elementary step CH3CO* + O* → CH2CO* + OH* on Ru(0001)
functional: r²SCAN+rVV10//rev-vdW-DF2
remark: the same calculation in rev-vdW-DF2 missed its lab check; the barrier may be too low, as DFT didn't follow the whole path
ΔE‡ from the separately adsorbed reactants: 1.54 eV

amorphous indium-zinc oxide (5:1 In:Zn), In atom (bonded to 5 O at 2.10 to 2.29 Å), no defects, quench #2
functional: HSE06 on r²SCAN geometries
remark: such values missed their lab check, which had only other elements; a learned potential made the glass
¹¹⁵In nuclear quadrupole coupling constant (C_Q): -156 MHz

the gas-phase dissociative ionization e⁻ + MoEtCl4 → MoEtCl3 + Cl⁺ + 2 e⁻
functional: ωB97M-V//ωB97X-D3(BJ)
remark: not checked against measurements
0 K thermochemical threshold energy: 15.04 eV

NbCp2 adsorbed on Si-terminated NbSi2(10-12)
functional: RPBE//rev-vdW-DF2
remark: the same calculation in rev-vdW-DF2 missed its lab check
formation energy referenced to solid Nb and gas-phase CH4 and H2: 12.38 eV

Co(acac)2 adsorbed on Al/Co-terminated CoAl(110) precovered with 5.0 CH3 per nm², 1.6 nm² cell, acac: acetylacetonate
functional: rev-vdW-DF2
Bader charge on the adsorbate (net): -0.10 e
ΔΦ (after minus before adsorption): 0.07 eV
highest unscaled harmonic adsorbate frequency ω_max: 3104 cm⁻¹

non-crystalline In–Ga–Zn oxide with [In]:[Ga]:[Zn] = 4:1:1, In atom (bonded to 5 O; 3.19 Å from the defect) at an O vacancy (charge 0; the missing O was bonded to 2 In and 1 Ga; nearest metals In at 1.6 Å, In at 1.8 Å, Ga at 2.8 Å, In at 3.2 Å and In at 3.9 Å)
functional: LAK on r²SCAN geometries
remark: such values missed their lab check, which had only other elements; a learned potential made the glass; includes a lasting rearrangement of the glass
¹¹⁵In nuclear quadrupole coupling constant (C_Q): 158 MHz

gas-phase dissociation MoCp(OH)2⁻ → MoCp(OH)⁻ + OH
functional: ωB97M-V//ωB97X-D3(BJ)
remark: not checked against measurements
0 K dissociation energy: 4.23 eV

gaseous 4-NCC6H4NH2, name: 4-aminobenzonitrile
functional: r²SCAN-D4//ωB97X-D3(BJ)
remark: this method's mean absolute error is over its lab check's limit
vertical IP: 8.19 eV

Si–N bond cleavage in the silicon nitride cluster model SiF3-NHSiH3 by HF with HCl in aqueous solution, extra explicit H2O: 3, etchant: 1 mol/L, preassociated, mechanism: associative
functional: PBE0-D3(BJ)/SMD//B3LYP-D4
remark: this method missed its lab check
free energy of the fourth transition state (Si–N bond breaking with hydrogen transfer) with respect to the isolated reactants at 25 °C: 22.9 kJ mol⁻¹
G(product complex) − G(separated reactants) at 25 °C: -54.4 kJ mol⁻¹

baddeleyite-type HfO2, chromium at the hafnium position
functional: hybrid DFT (HSE06)
shortest Cr–O separation, defect charge +2: 1.62 Å
Cr displacement from the ideal lattice site, charge state +2: 0.25 Å
shortest Cr–O separation, defect charge +1: 1.63 Å
Cr displacement from the ideal lattice site, charge state +1: 0.28 Å
shortest Cr–O separation, defect charge 0: 1.79 Å
Cr displacement from the ideal lattice site, charge state 0: 0.27 Å

the gas-phase dissociation SnMe(OMe)2 → Sn(OMe)2 + CH3
functional: B2GP-PLYP-D3(BJ)//ωB97X-D3(BJ)
remark: not checked against measurements
energy required to break the bond at T = 0 K: 0.65 eV

layered hexagonal (held flat) AlN with Cr on 8.33% of the cation sites, stress-free, one quasi-random Al44Cr4N48 cell
functional: DFT-LDA
remark: the same calculation in HSE06 missed its lab check
computed E_gap (counting any defect levels): 0.02 eV

single gas-phase pair of neutral B and Cs atoms, state: lowest found, energy reference: free atoms
functional: scalar-relativistic ωB97M-V
remark: not checked against measurements
interatomic potential energy U(r) at r = 0.6 Å: 364.6 eV
interatomic potential energy U(r) at r = 0.7 Å: 225.0 eV
interatomic potential energy U(r) at r = 0.8 Å: 147.2 eV
interatomic potential energy U(r) at r = 0.9 Å: 99.57 eV
interatomic potential energy U(r) at r = 1 Å: 67.86 eV
interatomic potential energy U(r) at r = 1.1 Å: 45.72 eV

P_Ti at the (113) twin boundary in C54 TiSi2, substitutional on the Ti sublattice, 1.0 Å from the grain-boundary plane, coverage 1 atom per 0.72 nm², cell with a shortest and c longest
functional: DFT (r2SCAN)
remark: not checked against measurements; the solute relaxes over 1 Å off that site
segregation energy relative to a substitutional site in bulk TiSi2 (negative = favorable segregation): -1.40 eV

the reaction CHNH2* → CNH2* + H* on Al-terminated Al3Ta(110)
functional: rev-vdW-DF2
breaking C-H bond distance at the TS: 1.50 Å
rigid-slab imaginary frequency at the first-order saddle point, given as a positive number: 200 cm⁻¹
net QTAIM charge on the adsorbate in the transition state: -1.36 e
zero-point energy contribution to the forward activation barrier: -0.18 eV

ZrSi (space group No. 63), vacancy-mediated Zr self-diffusion jump, d = 3.38 Å, Δ(x, y, z) = (-0.5, -0.21, -0.5) in fractional coordinates
functional: PBEsol + a wind-force scattering model
remark: the same calculation in r2SCAN missed its lab check; its sign is often wrong in transition metals
electron-wind parameter K = ρZ_wind for I ∥ jump vector, counted negative when the wind drives the atom along the electron flow: 168 μΩ cm

2H-WS2 (P63/mmc) substitutionally doped with nitrogen to 7.7×10²⁰ cm⁻³ (2.08% of the sulfur sites), periodically doped bulk layered solid, neutral dopants, cell held at the pristine r2SCAN+rVV10 size and shape, no spin-orbit interaction
functional: r²SCAN on r²SCAN+rVV10 geometries
remark: not checked against measurements
energy of the conduction valley at 0.25 of the way from K to H relative to the band edge (undoped host): 0.169 eV
change on doping in the energy of the conduction valley at 0.25 of the way from K to H relative to the band edge: -0.093 eV

gas-phase reaction SnH3(OiPr) → SnH3(OH) + propene
functional: transition-state theory on CCSD(T)//PBE0-D3(BJ)
remark: not checked against measurements
lg(k∞/s⁻¹) at T = 200 °C: -14.7
lg(k∞/s⁻¹) at T = 300 °C: -9.7
lg(k∞/s⁻¹) at T = 400 °C: -6.2

C (space group No. 227), interstitial titanium, most stable configuration on the diffusion path
functional: DFT (r2SCAN)
remark: this method missed its lab check
P_min (q = 0), lowest principal value of the elastic dipole tensor P_ij (P > 0 for expansion): 21.5 eV
median of the three elastic dipole tensor eigenvalues for the defect with charge 0 (positive when the crystal tends to expand): 21.5 eV
highest principal component of the elastic dipole tensor, P_max (charge state 0, positive for expansion of the host): 133.1 eV

antipolar orthorhombic (Pbca) HfO2 with Al on 6.25% of the cation sites and compensating vacancies on 1.56% of the O sites, clamped to the polar phase's (001) plane at -1% biaxial strain, in its own lowest orientation, one quasi-random Hf30Al2O63 cell
functional: DFT (r2SCAN)
remark: not checked against measurements
smallest of the three pseudocubic lattice parameters: 4.960 Å
intermediate pseudocubic lattice parameter: 5.055 Å
longest pseudocubic lattice constant: 5.191 Å

reaction NiCp(NO)(g) + 4 SiH3Cl(g) → NiSi2(s) + 1/3 CpH(g) + 2 SiCl2(g) + 2/3 C2H2(g) + HCN(g) + CO(g) + 19/3 H2(g)
functional: ωB97M(2) with measured sublimation enthalpies and rev-vdW-DF2's formation energy of the solid
remark: the same calculation in ωB97M-V missed its lab check
reaction enthalpy ΔH at T = 298 K: 2.75 eV

Pca2_1 ZrO2:Y with 6.25% Y on the cation sublattice and 1.56% compensating plus 1.56% uncompensated V_O on the O sublattice, unstressed, one Zr30Y2O62 special quasi-random structure, single-domain, long axis labelled 1, positive 3 along the polarization relative to the fluorite parent phase
functional: DFT (PBEsol)
remark: not checked against measurements
stiffness matrix element C44: 74 GPa
stiffness matrix element C55: 71 GPa
stiffness matrix element C66: 100 GPa

zinc-blende AlAs, arsenic vacancy, charge +3, atom: Al with 3 As at 2.39 Å, 3.1 Å from the defect
functional: DFT (r2SCAN)
ground-state q_Bader(Al): 1.90 e
change in Al Bader charge relative to the perfect crystal: -0.09 e

gas-phase ion-pair formation e⁻ + FeMe2 → FeMe⁺ + CH3⁻ + e⁻
functional: CCSD(T)//ωB97X-D3(BJ)
remark: not checked against measurements
0 K thermochemical threshold energy: 9.73 eV